Computed values

With optB88-vdW//r²SCAN+rVV10, we obtain for the reaction [CHO2]* + MoO2Cl2 → Cl* + [CHO2]MoO2Cl at a full inhibitor layer of HCOOH (bound by HCOOH + NH2* → CHO2* + NH3; 4.3 per nm²), less one molecule per cell, on a-Si3N4 with an areal density of 4.3 per nm² for NH2 and 4.3 per nm² for NH (in-plane cell area 1.16 nm²) (remark: not checked against measurements; an unconfirmed saddle; its edge-sharing tetrahedra may be unusually reactive; one patch of a glass that a learned potential made; the slab has a lower form) an ETS relative to the separated reactants of 0.55 eV and an ETS − EIS, with the adsorbed state as initial state (IS) of 1.64 eV.
Calculations on an N atom (in C6H6N; bonded to H and C, and to Si of the surface) of the adsorbed product of the step OH* + aniline → NHPh* + H2O on a-SiO2 (4.1 OH/nm²) (adsorption density 0.69 nm⁻²) with HSE06 ΔSCF on r²SCAN+rVV10 geometries (remark: not checked against measurements; one small patch, and a learned potential made the glass; the surface is metastable, as it has a lower form; the product may have lower forms) yield a N 1s binding energy minus that of N bonded to 2 H and C in gas-phase aniline of -0.67 eV.